Calculated properties

1. lutetium orthoniobate [F-43m, no. 216]: DFT-PBEsol CBM effective mass 1.07 m0
2. Hf2BC [Amm2]: DFT-PBEsol (remark: without LO-TO splitting) highest optical phonon frequency at Γ 573 cm^-1
3. ZrRhPdPt [Pmmm, no. 47]: DFT (LDA) density of states N(E) averaged over approximately E<sub>F</sub> ± 0.2 eV 0.772 states/eV per atom, mean Fermi velocity ⟨v<sub>F</sub>⟩ 3.304 10⁵ m/s
4. ordered Zr<sub>0.5</sub>Ti<sub>0.5</sub>PtSi [P-4m2, no. 115], (001) plane strained biaxially by -1.5%: sX-LDA theoretical energy gap 1.15 eV
5. rubidium dibromoiodate [P6<sub>3</sub>/mmc, no. 194]: HISS atomic volume 54.4 Å^3/atom
6. Al2PSb [R3m], at 2 GPa: SevenNet-l3i5 (machine-learned potential) atomic volume 24.4 Å^3/atom
7. Li<sub>2</sub>CuVS<sub>3</sub>Se [Cm, no. 8]: AM05 (remark: doubtful) hole eff. mass (directional harmonic avg.) 1.600 m0
8. PbGe<sub>4</sub>S<sub>2</sub>Se<sub>3</sub> [R3m, no. 160]: DFT-HSE06 theoretical energy gap 0.78 eV
9. scandium monosulphide [P-6m2, no. 187]: DFT-r2SCAN B<sub>0</sub> 102 GPa
10. Cs<sub>2</sub>MoF<sub>5</sub> [P4/mmm, no. 123]: DFT-r2SCAN (remark: not the ground state; without LO-TO splitting) highest optical phonon frequency at Γ 503 cm^-1
11. Sr<sub>2</sub>ZrSnO<sub>6</sub> [C2/m, no. 12]: r²SCAN+D3(BJ)-ATM E<sub>form</sub> -3.10 eV per atom
12. TiHf2Ga [P4/mmm]: DFT-r2SCAN ρ<sub>0λ</sub> along c 12.95 10⁻¹⁶ Ω m²
13. Ta4Cu3AgAl4 [P2/m]: MACE-MPA-0 (machine-learned potential) E<sub>form</sub> -0.20 eV per atom
14. alpha-PbO2-type germanium oxide: DFT-PBEsol a 4.326 angstrom, b 5.345 angstrom, unit-cell parameter c 4.791 angstrom, ρ<sub>calc</sub> 6.274 g cm⁻³, avg. NN distance r<sub>NN</sub> 1.876 angstrom [experiment: GeO2 (phase not stated): density 4.228 g/cm³ (given as specific gravity)]
15. AgNCO [Cmcm, no. 63]: rVV10 (remark: doubtful: it relaxed to a cell whose proportions differ from the given one's by over 8%) E<sub>form</sub> 0.30 eV per atom
16. AgCuO<sub>2</sub> [Pmmm, no. 47]: rMS-RPBEl density of states N(E) averaged over approximately E<sub>F</sub> ± 0.2 eV 0.506 states/eV per atom, mean Fermi velocity ⟨v<sub>F</sub>⟩ 3.085 10⁵ m/s